{"compound": "tetragonal AlCoMn", "space_group": "P4/nmm, no. 129", "method": "HSE12", "remark": "doubtful: it relaxed to a cell whose proportions differ from the given one's by over 8%", "computed band gap [eV]": 0.00}
{"compound": "cubic Al4TiSc", "space_group": "F-43m, no. 216", "system": "on the lattice of ScHfAl4", "method": "LAK", "computed band gap [eV]": 0.00}